Calculated properties

barium tetragermanate-type BaSi<sub>4</sub>O<sub>9</sub> in No. 150 by r²SCAN => theoretical density 3.98 g/cm^3, signed distance to the hull of all other phases (positive above) 30 meV/atom, cohesive energy per atom 6.39 eV/atom
MgCoGa in No. 74 by r²SCAN => theoretical density 5.79 g/cm^3, signed distance to the hull of all other phases (positive above) -18 meV/atom, cohesive energy per atom 3.29 eV/atom, Fermi-level density of states 0.38 per eV per atom
GdIrIn in No. 189 by r²SCAN => theoretical density 11.92 g/cm^3, signed distance to the hull of all other phases (positive above) -11 meV/atom, cohesive energy per atom 5.28 eV/atom, Fermi-level density of states 0.65 per eV per atom
LaCd3As3 in Cmcm by r²SCAN => theoretical density 6.30 g/cm^3, signed distance to the hull of all other phases (positive above) -15 meV/atom, cohesive energy per atom 2.94 eV/atom
La<sub>4</sub>PtSe<sub>3</sub> in No. 65 by r²SCAN+rVV10 => theoretical density 7.26 g/cm^3, signed distance to the hull of all other phases (positive above) 26 meV/atom, cohesive energy per atom 5.88 eV/atom, Fermi-level density of states 0.59 per eV per atom
InSe in No. 140 by r²SCAN+rVV10 => theoretical density 5.88 g/cm^3, signed distance to the hull of all other phases (positive above) 98 meV/atom, cohesive energy per atom 3.23 eV/atom [expt.: InSe (rhombohedral, R3m): density = 5.59 g/cm³]
Ni2Mn3O8 in C2/m by GGA-PBEsol => theoretical density 5.55 g/cm^3, signed distance to the hull of all other phases (positive above) 43 meV/atom
CuMg<sub>24</sub>Zn<sub>7</sub>Te<sub>32</sub> in No. 111 by r²SCAN+rVV10 => theoretical density 4.21 g/cm^3, signed distance to the hull of all other phases (positive above) 29 meV/atom, cohesive energy per atom 3.04 eV/atom, Fermi-level density of states 0.00 per eV per atom
LiCuGa<sub>2</sub>Te<sub>4</sub> in No. 82 by r²SCAN+rVV10 => theoretical density 5.35 g/cm^3, signed distance to the hull of all other phases (positive above) 10 meV/atom, cohesive energy per atom 3.24 eV/atom
alpha-Li<sub>3</sub>BN<sub>2</sub> by r²SCAN => theoretical density 1.78 g/cm^3, signed distance to the hull of all other phases (positive above) -200 meV/atom, cohesive energy per atom 4.37 eV/atom [expt.: Li3BN2 (α, tetragonal, P42212): density = 1.75 g/cm³ (experimental density)]
Cs<sub>3</sub>GaO<sub>3</sub> in No. 14 by r²SCAN => theoretical density 5.25 g/cm^3, signed distance to the hull of all other phases (positive above) -84 meV/atom, cohesive energy per atom 3.60 eV/atom
hexagonal GeSb4Te7 in P-3m1 by r²SCAN+D4 => theoretical density 6.30 g/cm^3, signed distance to the hull of all other phases (positive above) 4 meV/atom [expt.: density = 6.503 g/cm³ (trigonal, calculated from lattice parameters)]